[HSE] zincite (ZnO), N–Cu complex (N_O–Cu_Zn), charge +3, spin 1/2, about Cs symmetry, nucleus: Zn with 3 O at 1.91 Å, 3.16 Å from the atom with the most spin, mean of 2 alike (remark: may be spin-contaminated; the isotropic part lacks core polarization): ⁶⁷Zn isotropic hyperfine interaction A_iso = 3.73 MHz, ⁶⁷Zn anisotropic hyperfine constant b (A∥ = a + 2b) = 1.45 MHz